Computed values

Compound & Symmetry & Case & Method & Near-Fermi-level density of states (DOS, window half-width ≈ 0.4 eV) [states/eV per atom] \\
\hline
LiRh2Si2 & No. 127 & substitutional antimony on the silicon site, 1 in 12 & r2SCAN meta-GGA & 0.263 \\
TaW & No. 65 & - & WC & 0.716 \\